Calculated properties

Task: estimate the r2SCAN result for YbMn2 in Ama2.
Answer: magnitude of the Mn spin magnetic moment with spin-orbit coupling 3.95 μB

Task: estimate the r2SCAN result for triclinic Hf<sub>3</sub>V<sub>4</sub>Fe<sub>2</sub> in P-1, no. 2.
Answer: magnitude of the Hf spin magnetic moment with spin-orbit coupling 0.11 μB and total spin magnetization with SOC 0.23 μB per formula unit

Task: estimate the r2SCAN result for trigonal CoCuSb<sub>2</sub> in P-3m1, no. 164.
Answer: magnitude of the Co spin magnetic moment with spin-orbit coupling 0.24 μB and total spin magnetization with SOC 0.25 μB per formula unit

Q: What does r2SCAN+U give for Ba2NpCmO6 in C2/m?
A: The magnitude of the Np spin magnetic moment with spin-orbit coupling is 1.80 μB, the absolute local spin moment on curium including SOC is 6.12 μB and the total spin magnetization with SOC is 8.72 μB per formula unit.

Task: estimate the r2SCAN result for orthorhombic FeIr<sub>3</sub>Zn<sub>2</sub> in Cmmm, no. 65.
Answer: magnitude of the Fe spin magnetic moment with spin-orbit coupling 3.35 μB

Q: What does r2SCAN+U give for FeTi3Sb2(PO4)6 in R3?
A: The magnitude of the Fe spin magnetic moment with spin-orbit coupling is 3.40 μB and the total spin magnetization with SOC is 6.00 μB per formula unit.

Q: What does r2SCAN give for Na2AmF6 in P-1?
A: The magnitude of the Am spin magnetic moment with spin-orbit coupling is 4.34 μB and the total spin magnetization with SOC is 4.82 μB per formula unit.

Task: estimate the r2SCAN+rVV10 result for orthorhombic Cs<sub>2</sub>CoPt<sub>2</sub>Se<sub>4</sub> in Fmmm, no. 69.
Answer: magnitude of the Co spin magnetic moment with spin-orbit coupling 1.12 μB

Q: What does r2SCAN+U give for LiNpCl5 in C2/c?
A: The magnitude of the Np spin magnetic moment with spin-orbit coupling is 2.72 μB and the total spin magnetization with SOC is 2.88 μB per formula unit.

Q: What does r2SCAN+rVV10 give for monoclinic NaAg<sub>2</sub>AuCl<sub>8</sub> in P2/m, no. 10?
A: The magnitude of the Ag spin magnetic moment with spin-orbit coupling is 0.36 μB.

Q: What does r2SCAN give for tetragonal Hf<sub>3</sub>ZrMn<sub>2</sub> in P4/mmm, no. 123?
A: The magnitude of the Mn spin magnetic moment with spin-orbit coupling is 3.53 μB.

Q: What does r2SCAN give for cubic ZrCoPtIn in F-43m, no. 216?
A: The magnitude of the Co spin magnetic moment with spin-orbit coupling is 1.80 μB.

Q: What does r2SCAN give for rhombohedral LiSr<sub>3</sub>OsO<sub>6</sub> in R-3c, no. 167?
A: The magnitude of the Os spin magnetic moment with spin-orbit coupling is 1.30 μB.

Q: What does r2SCAN give for HfVNi2Cu2Al2 in P-4m2?
A: The magnitude of the V spin magnetic moment with spin-orbit coupling is 0.47 μB.

Task: estimate the r2SCAN+rVV10 result for rhombohedral Rb<sub>3</sub>LiPa<sub>3</sub>S<sub>8</sub> in R-3m, no. 166.
Answer: magnitude of the Pa spin magnetic moment with spin-orbit coupling 0.74 μB and total spin magnetization with SOC 2.72 μB per formula unit

Q: What does r2SCAN+rVV10 give for hexagonal K<sub>6</sub>ReP<sub>4</sub> in P6<sub>3</sub>mc, no. 186?
A: The magnitude of the Re spin magnetic moment with spin-orbit coupling is 0.18 μB and the total spin magnetization with SOC is 0.69 μB per formula unit.